Computed values

We ran r2SCAN+rVV10 on ZnGa2GeN4 (space group Pmn21) and found that its heat of formation is -0.5 eV atom⁻¹.

When SrBiFeTiO6 (space group R3) is calculated with HSE, the theoretical minimum direct energy gap is 3.67 eV.

We ran r²SCAN on Sr8Pa3IrF44 (space group P1) and found that its modulus of rigidity (G) is 16 GPa and its tensile modulus is 39 GPa.

We ran r²SCAN on Y20CrSi11 (space group Amm2) and found that its V/N is 25 Å³ per atom.

When the (10-1) surface of ZrTa5C5 (space group Cm) is calculated with r²SCAN, the specific surface energy is 2.1 J m⁻².

When the (110) spinel CdIn2Se4 surface (space group Fd-3m) is calculated with r2SCAN+rVV10 (remark: may be polar), the specific surface energy is 0.6 J m⁻².

When AgInW2O8 (space group P2/c) is calculated with r²SCAN, the heat of formation is -2.0 eV atom⁻¹.

We ran r2SCAN, against HSE06's band edges on nickel at an interstitial site (Ni_{i}) in Mg2ZrO4 (space group C2/m) and found that its donor level below the CBM is 0.74 eV, its acceptor CTL w.r.t. VBM is 4.86 eV and its ionisation energy of the defect's deepest level with respect to the closer band edge is 2.54 eV.

We ran r²SCAN on Heusler Ni2HfAl (space group Fm-3m) and found that its V/N is 14 Å³ per atom.

When Hf2TiO6 (space group Pbcn) is calculated with r2SCAN+rVV10, the heat of formation is -3.7 eV atom⁻¹.

We ran r²SCAN on the (211) Li2Mg2Ag5 surface (space group P-1) and found that its work function is 4.0 eV.

When the neutral oxygen vacancy (VO) in foordite SnNb2O6 (O-rich) is calculated with r²SCAN, the formation energy E_f is 5.2 eV.